DFT results

The metal atom (of those within 4 Å) whose 1s level changes most at an O vacancy (charge +2) in amorphous 1:2:1 indium-gallium-zinc oxide was studied in LAK on r²SCAN geometries (remark: such values missed their lab check; a learned potential made the glass; some sites include a lasting rearrangement of the glass), where its highest gallium-71 quadrupolar coupling magnitude C_Q across 7 sites where the atom is gallium equals 51.6 MHz and its standard deviation (1σ) of the magnitude of the ⁷¹Ga quadrupolar coupling constant C_Q over 7 sites where that atom is Ga equals 15.4 MHz.
Within r²SCAN, the nearest metal to an H on metal at an O vacancy holding one H (charge -1; with two electrons trapped on metals) in InGaZnO4 (amorphous, quench rate = 3 K/ps) (remark: such values missed their lab check; a learned potential made the glass; most sites may ionize in a larger cell; some sites include a lasting rearrangement of the glass; most sites are probably less stable than at charge +1) is found to have a magnitude of the ⁷¹Ga quadrupole coupling constant C_Q, averaged over 6 sites where the metal is Ga of 22.1 MHz, a minimum absolute ⁷¹Ga quadrupolar coupling constant C_Q among 6 sites where that atom is Ga of 12.2 MHz, a highest gallium-71 quadrupolar coupling magnitude C_Q across 6 sites where the atom is gallium of 31.0 MHz and a standard deviation (1σ) of the magnitude of the ⁷¹Ga quadrupolar coupling constant C_Q over 6 sites where that atom is Ga of 6.8 MHz.
Within LAK on r²SCAN geometries, the nearest metal to an H on metal at an O vacancy holding one H (charge -1; with two electrons trapped on metals) in amorphous 5:1:6 indium-gallium-zinc oxide (remark: such values missed their lab check; a learned potential made the glass; most sites may ionize in a larger cell; some sites aren't minima in HSE06; some sites include a lasting rearrangement of the glass; most sites are probably less stable than at charge +1) is found to have a magnitude of the ⁷¹Ga quadrupole coupling constant C_Q, averaged over 4 sites where the metal is Ga of 19.0 MHz, a minimum absolute ⁷¹Ga quadrupolar coupling constant C_Q among 4 sites where that atom is Ga of 15.3 MHz, a highest gallium-71 quadrupolar coupling magnitude C_Q across 4 sites where the atom is gallium of 25.7 MHz and a standard deviation (1σ) of the magnitude of the ⁷¹Ga quadrupolar coupling constant C_Q over 4 sites where that atom is Ga of 4.6 MHz.
Within r²SCAN, the nearest metal to an H on metal at an O vacancy holding one H (charge -1; with two electrons trapped on metals) in amorphous 1:1:2 indium-gallium-zinc oxide (remark: such values missed their lab check; a learned potential made the glass; most sites may ionize in a larger cell; some sites include a lasting rearrangement of the glass; most sites are probably less stable than at charge +1) is found to have a magnitude of the ⁷¹Ga quadrupole coupling constant C_Q, averaged over 5 sites where the metal is Ga of 12.9 MHz, a minimum absolute ⁷¹Ga quadrupolar coupling constant C_Q among 5 sites where that atom is Ga of 3.8 MHz, a highest gallium-71 quadrupolar coupling magnitude C_Q across 5 sites where the atom is gallium of 23.1 MHz and a standard deviation (1σ) of the magnitude of the ⁷¹Ga quadrupolar coupling constant C_Q over 5 sites where that atom is Ga of 6.9 MHz.
The nearest metal to an H on metal at interstitial H (charge -1) in amorphous 2:3:1 indium-gallium-zinc oxide was studied in r²SCAN (remark: such values missed their lab check; a learned potential made the glass; most sites include a lasting rearrangement of the glass; most sites probably have a lower form), where its magnitude of the ⁷¹Ga quadrupole coupling constant C_Q, averaged over 4 sites where the metal is Ga equals 16.7 MHz, its minimum absolute ⁷¹Ga quadrupolar coupling constant C_Q among 4 sites where that atom is Ga equals 10.0 MHz, its highest gallium-71 quadrupolar coupling magnitude C_Q across 4 sites where the atom is gallium equals 26.1 MHz and its standard deviation (1σ) of the magnitude of the ⁷¹Ga quadrupolar coupling constant C_Q over 4 sites where that atom is Ga equals 7.2 MHz.
Within HSE06 on r²SCAN geometries, the metal atom (of those within 4 Å) whose 1s level changes most at an O vacancy (charge +2) in amorphous In-Ga-Zn oxide (In:Ga:Zn = 2:1:1) (remark: such values missed their lab check; a learned potential made the glass; some sites include a lasting rearrangement of the glass) is found to have a magnitude of the ⁷¹Ga quadrupole coupling constant C_Q, averaged over 4 sites where the metal is Ga of 27.8 MHz, a minimum absolute ⁷¹Ga quadrupolar coupling constant C_Q among 4 sites where that atom is Ga of 12.6 MHz, a highest gallium-71 quadrupolar coupling magnitude C_Q across 4 sites where the atom is gallium of 40.7 MHz and a standard deviation (1σ) of the magnitude of the ⁷¹Ga quadrupolar coupling constant C_Q over 4 sites where that atom is Ga of 14.4 MHz.
The nearest metal to an H on metal at an O vacancy holding one H (charge +1) in amorphous indium gallium oxide with an atomic In:Ga ratio of 1:1 was studied in HSE06 on r²SCAN geometries (remark: such values missed their lab check; a learned potential made the glass; some sites include a lasting rearrangement of the glass), where its magnitude of the ⁷¹Ga quadrupole coupling constant C_Q, averaged over 8 sites where the metal is Ga equals 16.5 MHz, its minimum absolute ⁷¹Ga quadrupolar coupling constant C_Q among 8 sites where that atom is Ga equals 7.4 MHz, its highest gallium-71 quadrupolar coupling magnitude C_Q across 8 sites where the atom is gallium equals 26.8 MHz, its standard deviation (1σ) of the magnitude of the ⁷¹Ga quadrupolar coupling constant C_Q over 8 sites where that atom is Ga equals 6.2 MHz, its size of the quadrupole coupling C_Q of ⁷¹Ga (mean over the 4 sites where it's bonded to 3 O and 1 H) equals 17.2 MHz and its size of the quadrupole coupling C_Q of ⁷¹Ga (mean over the 4 sites where it's bonded to 4 O and 1 H) equals 15.8 MHz.
The nearest metal to an H on metal at an O vacancy holding two H (charge 0) in amorphous indium gallium oxide with an atomic In:Ga ratio of 1:5 was studied in r²SCAN (remark: such values missed their lab check; a learned potential made the glass), where its magnitude of the ⁷¹Ga quadrupole coupling constant C_Q, averaged over 4 sites where the metal is Ga equals 25.8 MHz, its minimum absolute ⁷¹Ga quadrupolar coupling constant C_Q among 4 sites where that atom is Ga equals 13.6 MHz, its highest gallium-71 quadrupolar coupling magnitude C_Q across 4 sites where the atom is gallium equals 34.2 MHz and its standard deviation (1σ) of the magnitude of the ⁷¹Ga quadrupolar coupling constant C_Q over 4 sites where that atom is Ga equals 8.7 MHz.
Within HSE06 on r²SCAN geometries, a metal with a share of the trapped electrons at an O vacancy holding one H (charge -1; with two electrons trapped on metals) in amorphous 1:4:1 indium-gallium-zinc oxide (remark: such values missed their lab check; a learned potential made the glass; some sites may ionize in a larger cell; some sites include a lasting rearrangement of the glass; most sites are probably less stable than at charge +1) is found to have a magnitude of the ⁷¹Ga quadrupole coupling constant C_Q, averaged over 7 sites where the metal is Ga of 23.5 MHz, a minimum absolute ⁷¹Ga quadrupolar coupling constant C_Q among 7 sites where that atom is Ga of 13.8 MHz, a highest gallium-71 quadrupolar coupling magnitude C_Q across 7 sites where the atom is gallium of 45.0 MHz and a standard deviation (1σ) of the magnitude of the ⁷¹Ga quadrupolar coupling constant C_Q over 7 sites where that atom is Ga of 10.8 MHz.
A metal with a share of the trapped electrons at interstitial H (charge -1; with two electrons trapped on metals) in amorphous In-Ga oxide (In:Ga = 3:1) was studied in HSE06 on r²SCAN geometries (remark: such values missed their lab check; a learned potential made the glass; some sites may ionize in a larger cell; some sites include a lasting rearrangement of the glass; most sites are probably less stable than at charge +1), where its magnitude of the ⁷¹Ga quadrupole coupling constant C_Q, averaged over 4 sites where the metal is Ga equals 16.0 MHz, its minimum absolute ⁷¹Ga quadrupolar coupling constant C_Q among 4 sites where that atom is Ga equals 13.6 MHz, its highest gallium-71 quadrupolar coupling magnitude C_Q across 4 sites where the atom is gallium equals 21.1 MHz and its standard deviation (1σ) of the magnitude of the ⁷¹Ga quadrupolar coupling constant C_Q over 4 sites where that atom is Ga equals 3.4 MHz.
The nearest metal to an H on metal at an O vacancy holding two H (charge 0) in amorphous gallium zinc oxide with an atomic Ga:Zn ratio of 5:1 was studied in HSE06 on r²SCAN geometries (remark: such values missed their lab check; a learned potential made the glass), where its magnitude of the ⁷¹Ga quadrupole coupling constant C_Q, averaged over 4 sites where the metal is Ga equals 18.2 MHz, its minimum absolute ⁷¹Ga quadrupolar coupling constant C_Q among 4 sites where that atom is Ga equals 11.6 MHz, its highest gallium-71 quadrupolar coupling magnitude C_Q across 4 sites where the atom is gallium equals 26.7 MHz and its standard deviation (1σ) of the magnitude of the ⁷¹Ga quadrupolar coupling constant C_Q over 4 sites where that atom is Ga equals 6.6 MHz.
Within HSE06 on r²SCAN geometries, the nearest metal to an H on metal at an O vacancy holding one H (charge +1) in amorphous 4:2:3 indium-gallium-zinc oxide (remark: such values missed their lab check; a learned potential made the glass; some sites include a lasting rearrangement of the glass) is found to have a highest gallium-71 quadrupolar coupling magnitude C_Q across 7 sites where the atom is gallium of 28.0 MHz and a standard deviation (1σ) of the magnitude of the ⁷¹Ga quadrupolar coupling constant C_Q over 7 sites where that atom is Ga of 6.4 MHz.